At the DFT (r2SCAN) level, an O atom (bonded to 4 In and 1 Zn at 2.08 to 2.42 Å) in amorphous In-Zn-O with In:Zn = 2:1 (pristine structure from quench run 5) (remark: such values missed their lab check; a learned potential made the glass) shows a quadrupole coupling C_Q of ¹⁷O of 2.53 MHz and a field-gradient asymmetry η of 0.62.
At the collision-limit rate theory on r²SCAN-D4//ωB97X-D3(BJ) level, the gas-phase protolysis Co(tmeda)Cl2 + HN(CH3)2 → Co(N(CH3)2)(tmeda)Cl + HCl (tmeda: tetramethylethylenediamine) (remark: the same calculation in ωB97M-V missed its lab check on rates; no saddle was found, and the real rate may be far lower) shows a log10 of an upper bound on the rate constant in cm³ molecule⁻¹ s⁻¹ (100 °C, high-pressure limit) of -27.3, a log10 of an upper bound on the rate constant in cm³ molecule⁻¹ s⁻¹ (200 °C, high-pressure limit) of -23.7, a log10 of an upper bound on the rate constant in cm³ molecule⁻¹ s⁻¹ (300 °C, high-pressure limit) of -21.4 and a log10 of an upper bound on the rate constant in cm³ molecule⁻¹ s⁻¹ (400 °C, high-pressure limit) of -19.7.
According to LC-ωPBE-D3(BJ)/SMD//B3LYP-D4, H3PO4-induced Ta–N bond rupture in the oxidized tantalum nitride surface model TaO(OH)2-NHTaO(OH)2 under aqueous conditions (3 added explicit waters, c(etchant) = 1 mol/L, via initial addition of the new group to the metal) (remark: this method missed its lab check; no saddle was found, so a constrained structure stands in for it; includes the metal's uptake of water; the metal may hold too few waters; forms with a further bridge, which can be much lower, were left out) has a Gibbs energy of the third transition state relative to the separated reactants (Ta-N breaks, 25 °C) of -116.8 kJ/mol.
At the DFT (PBEsol) level, the band of the rock of CH2 bonded to two C (mixed with the C-C stretch of CH2 bonded to two C; the 3rd highest in wavenumber of 5 such; one mode per cell) at the reacting site after the step O-H* + Ir(EtCp)(cod) → O-Ir(cod)* + EtCpH (cod = 1,5-cyclooctadiene) on α-cristobalite SiO2(101) slab bearing 4.9 single silanols (≡Si-OH) per square nanometer of surface (cell covering 1.6 square nanometres) (remark: such values missed their lab check in r2SCAN+rVV10; another conformer than in r2SCAN+rVV10; the product may have lower forms) shows a harmonic wavenumber of 796 cm-1.
At the r²SCAN on r²SCAN+rVV10 geometries level, a Si atom (in SiH3; bonded to 3 H, and to O of the surface) of reacted SiH4 (split into SiH3 (on O) and H (on Zn)) on hydroxylated wurtzite ZnO(0001), with 5.6 bridging OH per nm² (coverage 0.92 per nm²) (remark: the slab has an unscreened polarization field; other products may be lower) shows a Bader charge of Si (ground state) of 2.78 e, a Bader charge of Si (with the core hole, counting its charge) of 2.15 e and an adsorbate's gain of Bader electrons with the core hole (which overstates the charge transfer) of 0.34.
According to HSE06 on r²SCAN+rVV10 geometries, 2H-phase MoSe2 (P63/mmc) with 4.17% Ru-for-Mo substitution (dopant concentration 6.7×10²⁰ cm⁻³) (bulk layered host, neutral dopants in periodic supercell geometry, lattice held at undoped r2SCAN+rVV10 values, site sym. mm2, w/o SOC) (remark: not checked against measurements; another form is close in energy, and other methods may prefer it) has a calculated gap between the doped cell's filled and empty bands (at the sampled k-points) of 0.856 eV.
At the PW6B95-D3(BJ)//ωB97X-D3(BJ) level, the bimolecular oxidative-addition reaction between CoCl2(g) and Si2H6(g) producing Co(SiH3)2Cl2(g) (remark: the same calculation in ωB97M-V missed its lab check on transition metals' reaction enthalpies; a species has a lower, rearranged form; the bond is only partly broken in the product; a species is a high-lying doublet, not what would really form) shows a reaction enthalpy at 298 K of 46.7 kJ/mol.
At the DFT (r2SCAN) level, copper incorporated on the cadmium sublattice (CuCd) in zinc blende CdTe (net magnetization 1 μB (q = 0), 0 μB (q = -1)) (remark: such energies were too low in their lab check) shows a vertical emission energy if radiative (electron capture at charge 0) of 0.86 eV, a vertical photoionization energy (electron release from charge -1) of 1.02 eV, a vertical emission energy if radiative (hole capture at charge -1) of 0.15 eV and a vertical photoionization energy (hole release from charge 0) of 0.31 eV.
According to DFT (r2SCAN), cleavage through a sheet of Si on Al sites in the (10-10) plane of AlN in P63mc (wurtzite structure, 1.62 Si per nm² or 1 per 4 primitive cells of the plane, neutral cell, cut between atomic planes 1.79 Å apart, with Al and N outermost on both sides) has a traction (at a rigid opening of 0.25 Å) of 36.7 GPa, a traction (at a rigid opening of 0.4 Å) of 41.1 GPa, a traction (at a rigid opening of 0.45 Å) of 40.3 GPa, a traction (at a rigid opening of 0.65 Å) of 36.4 GPa, a traction (at a rigid opening of 0.9 Å) of 29.7 GPa and a traction (at a rigid opening of 1.4 Å) of 16.5 GPa.
At the optB88-vdW//rev-vdW-DF2 level, Ru(Me-amd)2(CO)2 adsorbed on Al-terminated RuAl(100) precovered with 22.3 Ru per nm² (1.61 nm² cell, Me-amd: N,N'-dimethylacetamidinate) (remark: the same calculation in rev-vdW-DF2 missed its lab check on clean surfaces; an adsorbed state may be short-lived; the search may have missed a lower arrangement of the layer) shows an adsorption energy (negative if bound) of -6.54 eV.
According to ωB97X-D3(BJ), the reactant complex of the gas-phase ligand exchange MoCp2Cl2 + AlCl3 → MoCpCl3 + AlCpCl2 (spin-zero state) (remark: spin-contaminated) has a Mo-C distance (bond that the reaction breaks) of 2.23 Å, a Mo-C Mayer bond order (bond that the reaction breaks) of 2.69, a Al-Cl distance (bond that the reaction breaks) of 2.13 Å, a Al-Cl Mayer bond order (bond that the reaction breaks) of 1.03, a Mo-Cl distance (bond that the reaction forms) of 4.12 Å and a Mo-Cl Mayer bond order (bond that the reaction forms) of 0.00.
At the DFT (r2SCAN) level, the 11 O atoms (those within 4 Å of the defect) at an O vacancy (charge +2; the missing O was bonded to 3 In; nearest metals In at 2.5 Å, In at 2.6 Å, In at 2.9 Å, Ga at 3.1 Å and In at 3.2 Å) in amorphous In-Ga-O with In:Ga = 3:1 (remark: not checked against measurements; a learned potential made the glass; includes a lasting rearrangement of the glass; without the cell's charged background, about 0.2 eV higher per unit of positive charge) shows a mean initial-state O 1s binding-energy shift (relative to the same atoms without the defect) of 0.17 eV.